We ran PBEsol on Nb3Ru6InGa2 (Immm) and found that its E_form is -0.41 eV per atom. We ran PBEsol on ordered BaSe0.5Te0.5 (R-3m) and found that its c33 is 53.51 GPa, its c44 is 29.16 GPa, its Poisson's ratio (Voigt–Reuss–Hill average) is 0.264, its longitudinal acoustic velocity (polycrystalline average) is 3.469 km/s, its transverse sound velocity vt of the polycrystalline aggregate is 1.965 km/s and its θD from elastic constants is 192.9 K. We ran PBEsol on TiGeO4 (P21212) and found that its E_form is -2.40 eV per atom. We ran PBEsol on Sr2CuNi2 (Immm) and found that its E_form is 0.00 eV per atom. When alpha-VIr (-1.2% uniaxial strain along [010]) is calculated with HSE06, the calculated band gap Eg is 0.00 eV. We ran r2SCANh on Ga3AlSb4 (P-43m) and found that its calculated Eg^dir is 1.078 eV. When YGa3N4 (I-42m) is calculated with HSE06, the volume is 12.8 A^3/atom. We ran r2SCAN+SOC on CaMgPt2Al (I-4m2) (remark: doubtful: it includes the strain energy of another functional's geometry) and found that its E_form is -0.95 eV per atom.